Simulation summary

compound & case & theory & remark & migration volume ΔV$_m$ = ∂E$_m$/∂P [Å³] & biaxial strain sensitivity of the activation energy for migration, (001) plane, tension positive [meV/%] & min. dE_m/dε over orientations (uniaxial stress ∥ [100], tensile ε > 0) [meV/%] & highest change in migration barrier per unit tensile strain over all orientations, uniaxial stress along [100] [meV/%] \\
\hline
alpha-Co & Co-vacancy-assisted migration of Co-site Au, path: the lowest for long-range travel & RPBE & a rival form or path lies close; this method missed its lab check & 1.9 & -23 & -41 & 47 \\